Ga$_{7}$AlSe$_{7}$S (P3m1), silicon replacing gallium ($\mathrm{Si_{Ga}}$) (site 4 of 7), 1/21 substitution by AK13 => computed highest occupied to lowest unoccupied eigenvalue gap 0.000 eV
CdZn3S3Te (P3m1), Al substituting for Cd (next to 1 S and 3 Te), 1 in 6 by HSE => computed highest occupied to lowest unoccupied eigenvalue gap 0.000 eV
TiRuO3 (R-3), neutral Ti vacancy, 40-atom cell by r²SCAN => computed highest occupied to lowest unoccupied eigenvalue gap 0.000 eV
SnSi$_{2}$ (Pm), neutral tin vacancy ($\mathrm{V_{Sn}}$) (site 1 of 4), 24 atoms per supercell by r2SCAN+rVV10 (remark: doubtful: a label or description may not fit the structure that was computed) => computed highest occupied to lowest unoccupied eigenvalue gap 0.000 eV
Si2GeSn (I212121), neutral Sn vacancy, 32-atom cell by optB88-vdW => computed highest occupied to lowest unoccupied eigenvalue gap 0.000 eV
HfPtSi (Pnma), manganese replacing silicon ($\mathrm{Mn_{Si}}$), 1/8 substitution by N12-SX (remark: doubtful: the moment doesn't fit the electron count, so bands are partly filled on this k-mesh) => computed highest occupied to lowest unoccupied eigenvalue gap 0.000 eV, net μ$_{spin}$ per cell 3.499 μ_B, highest spin moment of any atom 3.543 μ_B
Mg$_{4}$Zn$_{4}$S$_{5}$Te$_{3}$ (P3m1), bromine replacing sulfur ($\mathrm{Br_{S}}$) (site 3 of 5), 1/15 substitution by r2SCAN+D4 => computed highest occupied to lowest unoccupied eigenvalue gap 0.000 eV
CsCdVCl$_{6}$ (P312), neutral xenon interstitial defect ($\mathrm{Xe_{i}}$), 27 atoms per supercell by HSE => computed highest occupied to lowest unoccupied eigenvalue gap 2.969 eV, net μ$_{spin}$ per cell 6 μ_B, highest spin moment of any atom 1.831 μ_B
dicadmium stannate (C2/m), neutral cadmium vacancy ($\mathrm{V_{Cd}}$), 28 atoms per supercell by DD-PBE0 => computed highest occupied to lowest unoccupied eigenvalue gap 0.713 eV, net μ$_{spin}$ per cell 2 μ_B, highest spin moment of any atom 0.611 μ_B
Ti$_{3}$InN (Pm$\bar{3}$m), tin replacing titanium ($\mathrm{Sn_{Ti}}$), doped with 8.33% tin by HSE => computed highest occupied to lowest unoccupied eigenvalue gap 0.000 eV
In$_{7}$N$_{2}$P$_{3}$As$_{2}$ (Cm) by r2SCAN+D3(BJ)-ATM => computed highest occupied to lowest unoccupied eigenvalue gap 0.025 eV
Ga$_{4}$AlP$_{3}$As$_{2}$ (Cm), neutral aluminum on the arsenic site ($\mathrm{Al_{As}}$) (next to 2 Al and 2 Ga), 30 atoms per supercell by GGA-PBEsol => computed highest occupied to lowest unoccupied eigenvalue gap 0.000 eV
ordered In$_{0.5}$Al$_{0.5}$Se (R3m), neutral selenium on the aluminum site ($\mathrm{Se_{Al}}$), 28 atoms per supercell by HSE => computed highest occupied to lowest unoccupied eigenvalue gap 0.000 eV
NaLa2RuO6 (P21/c), Re substituting for Ru, 1 in 4 by HSE (remark: not the ground state) => computed highest occupied to lowest unoccupied eigenvalue gap 1.225 eV, net μ$_{spin}$ per cell 7 μ_B, highest spin moment of any atom 1.842 μ_B
Ga5Al3As2Sb6 (Pm), C substituting for As (next to 2 Al and 2 Ga), 1 in 4 by HSE => computed highest occupied to lowest unoccupied eigenvalue gap 0.000 eV
ordered Sn$_{0.1875}$Ge$_{0.75}$Si$_{0.0625}$ (P3m1), neutral fluorine interstitial defect ($\mathrm{F_{i}}$), 48 atoms per supercell by r²SCAN => computed highest occupied to lowest unoccupied eigenvalue gap 0.000 eV
GaAlBN$_{3}$ (Cmc2$_{1}$), neutral boron self-interstitial ($\mathrm{B_{i}}$), 24 atoms per supercell by HSE => computed highest occupied to lowest unoccupied eigenvalue gap 1.738 eV, net μ$_{spin}$ per cell 1 μ_B, highest spin moment of any atom 0.252 μ_B
In4Al3As6Sb (Cm), neutral As vacancy (site 3 of 6), 42-atom cell by HSE => computed highest occupied to lowest unoccupied eigenvalue gap 0.000 eV
BaCuSb (P6$_{3}$/mmc), tellurium replacing antimony ($\mathrm{Te_{Sb}}$), 1/8 substitution by PBEsol+D3(BJ) => computed highest occupied to lowest unoccupied eigenvalue gap 0.000 eV
CaY$_{2}$O$_{4}$ (Cmcm), vanadium replacing yttrium, 1/8 substitution by r2SCAN+D3(BJ) => computed highest occupied to lowest unoccupied eigenvalue gap 1.127 eV
In3Ga4PAs6 (R3m), neutral Ga-on-In antisite (site 1 of 3), 42-atom cell by DFT-LDA => computed highest occupied to lowest unoccupied eigenvalue gap 0.000 eV
Pb2CoTeO6 (C2/m), Cr substituting for Co, 1 in 4 by GGA-PBEsol => computed highest occupied to lowest unoccupied eigenvalue gap 0.000 eV
Ag$_{2}$HgSnS$_{2}$Se$_{2}$ (Fmm2), arsenic replacing sulfur ($\mathrm{As_{S}}$), doped with 25% arsenic by GGA-PBEsol => computed highest occupied to lowest unoccupied eigenvalue gap 0.000 eV
sodalite-type C4A3, indium replacing calcium ($\mathrm{In_{Ca}}$), 1/8 substitution by DD-RSH-CAM => computed highest occupied to lowest unoccupied eigenvalue gap 3.065 eV, net μ$_{spin}$ per cell 1 μ_B, highest spin moment of any atom 0.348 μ_B